Computed values

| Crystal | Case | Functional | Remark | Average Si-C back-bond ICOHP before surface modification (bonds that stay intact, surface Si that receives 1 added Br) [eV] | ⟨ICOHP⟩ of intact Si–C backbonds, after modification, surface Si with 1 added Br [eV] |
|---|---|---|---|---|---|
| 4H-SiC(0001) with a full H monolayer on the surface Si atoms, after 6.1 nm⁻² of the H have been replaced by Br | simulation cell with a 0.98 nm² cross-section parallel to the surface | r2SCAN+rVV10 | from a provisional projection; on the hexagonally stacked one of this polytype's two terraces | -7.02 | -7.11 |